Simulation summary

We ran r2SCAN+rVV10 on Ag3PdBr8 (R-3m, rhombohedral) and found that its magnetisation is 0.060 T and its spin polarisation at Fermi level is -52 %.